Mo₂Ir₃Co₃ [P6̄m2], Mn_Mo defect (site 1 of 2), 1-in-6 replacement
functional: DFT-LDA
DOS within ~0.4 eV of EF: 1.005 states/eV per atom
near-EF spin polarization: 11.88 %
total spin moment per cell: 5.392 Bohr magnetons
maximum site-projected spin moment: 2.239 Bohr magnetons

Ir₂AuZn₃ [Cmmm], neutral Au_Ir defect, 24-site supercell
functional: HSE06 hybrid DFT
DOS within ~0.4 eV of EF: 0.180 states/eV per atom

Hf₃TaNi₂ [Fmm2], neutral V_Hf defect (next to 7 Hf, 4 Ni and 4 Ta), 36-site supercell
functional: r2SCAN meta-GGA
DOS within ~0.4 eV of EF: 0.907 states/eV per atom

CuFe₂Ge₂ [Pmma]
functional: DFT (PBEsol)
remark: doubtful
DOS within ~0.4 eV of EF: 0.737 states/eV per atom
near-EF spin polarization: -12.07 %
maximum site-projected spin moment: 1.101 Bohr magnetons